Calculations on C₂N₂O₂Sn [#2] with r2SCAN+rVV10 yield a direction-averaged hole mass mh (harmonic mean) of 1.148 mₑ.
Calculations on Br₂Cs₂FHRb₂ [#10] with DFT (PBEsol) (remark: doubtful) yield a direction-averaged hole mass mh (harmonic mean) of 1.833 mₑ.
Calculations on AsAuKRb [#11] with HSE06 hybrid DFT (remark: doubtful) yield a direction-averaged hole mass mh (harmonic mean) of 1.697 mₑ.
With r2SCAN meta-GGA, we obtain for Zn6Te5O [P31m] a direction-averaged hole mass mh (harmonic mean) of 0.250 mₑ, a Γ-point frequency of the computational cell's topmost phonon branch of 416.4 cm⁻¹ and an excess enthalpy over a mechanical mixture of P63mc ZnO and P63mc ZnTe of 94.77 meV/atom.
Calculations on HO₄Rb₃Se [#215] with r2SCAN meta-GGA yield a direction-averaged hole mass mh (harmonic mean) of 1.020 mₑ.
With r2SCAN meta-GGA, we obtain for Mg2Cd2TeS3 [Cm] (remark: doubtful) a direction-averaged hole mass mh (harmonic mean) of 0.524 mₑ.
With DFT (PBEsol), we obtain for AgAs₂Ba₂Li [#187] a direction-averaged hole mass mh (harmonic mean) of 0.091 mₑ, a modulus of rigidity (Hill average) of 31.24 GPa, an E_Hill of 76.45 GPa, an elastic stiffness constant C11 of 100.5 GPa and an elastic stiffness constant C12 of 27.39 GPa.
With HLE17, we obtain for Ba₂BiKO₅ [#71] (remark: doubtful) a direction-averaged hole mass mh (harmonic mean) of 4.884 mₑ.
Calculations on GaLi₂Se₄Tl [#82] with DFT-LDA yield a direction-averaged hole mass mh (harmonic mean) of 0.469 mₑ.
Calculations on MgIn2GeN4 [I-42m] with OFR2 yield a direction-averaged hole mass mh (harmonic mean) of 0.266 mₑ.
With r2SCAN meta-GGA, we obtain for HfO₄Zn₂ [#227] (remark: doubtful) a direction-averaged hole mass mh (harmonic mean) of 1.683 mₑ.
With BEEF-vdW, we obtain for K6Au4BrCl [I4/mmm] a direction-averaged hole mass mh (harmonic mean) of 0.315 mₑ, a modulus of rigidity (Hill average) of 8.26 GPa, an E_Hill of 20.99 GPa, an elastic stiffness constant C11 of 25.41 GPa and an elastic stiffness constant C12 of 11.89 GPa.
With vdW-DF-cx, we obtain for AgMgNaS₄Sn [#82] (remark: doubtful) a direction-averaged hole mass mh (harmonic mean) of 0.784 mₑ.
Calculations on AuC₂Cs [#131] with DFT-LDA yield a direction-averaged hole mass mh (harmonic mean) of 0.799 mₑ.
With DFT (PBEsol), we obtain for Al₂BGa₂N₅ [#44] a direction-averaged hole mass mh (harmonic mean) of 0.637 mₑ, a modulus of rigidity (Hill average) of 123.4 GPa, an E_Hill of 311.4 GPa, a ν_VRH of 0.262 and a Vickers hardness (empirical model) of 18.63 GPa.
With r2SCAN meta-GGA, we obtain for HfO₃Zn [#148] (remark: doubtful) a direction-averaged hole mass mh (harmonic mean) of 1.583 mₑ.